{"formula": "Ru (ruthenium)", "sg": "P6₃/mmc", "case": "pair of substitutional Al and Ti atoms on the Ru sublattice, 96 atoms in the defect-free supercell", "xc": "PBEsol on rescaled r2SCAN geometries", "remark": "the same calculation in r2SCAN missed its lab check on indium's pairs in Cu and Ag", "binding energy (of the most stable configuration found, positive if they attract) [eV]": 0.047}